First-principles data

Task: estimate the PBEsol+D3(BJ) result for SrCaGe(110) surface in F-43m (10.4-Å-thick slab) (remark: doubtful: it includes the strain energy of another functional's geometry).
Answer: surface energy per unit area 0.93 J/m²

Q: What does optB88-vdW give for the V(Al)^0 defect in InAlAsSb in R3m (28-atom supercell, referenced to the pure elements) (remark: doubtful: it includes the strain energy of another functional's geometry)?
A: The formation energy is 2.70 eV.

Task: estimate the PBEsol+D3(BJ) result for the Sb(Mg) defect in Ca2MgS3 in P-3m1 (1 of 4 replaced) (remark: doubtful: the moment doesn't fit the electron count, so bands are partly filled on this k-mesh).
Answer: net magnetic moment of the simulation cell (spin only) 0.610 Bohr magnetons and maximum site-projected spin moment 0.115 Bohr magnetons

Task: estimate the rVV10 result for S substituting for Te (site 2 of 7) in HfPd3Te7Se in P3m1 (1 in 21).
Answer: density of states within about 0.4 eV of the Fermi energy 0.474 states/eV per atom